rev-vdW-DF2 predicts that Mo((CH3)3CNH)(NH3)* → Mo(NH3)* + (CH3)3CNH* on the Mo/N-terminated β-Mo2N(001) surface has a length of the breaking Mo-N bond in the transition state of 3.12 Å, a ν‡ (magnitude of the imaginary frequency, fixed slab) of 80 cm-1, a net atomic Bader charges summed over the adsorbate in the transition state of -0.20 e and a ZPVE correction to the forward barrier height of -0.03 eV.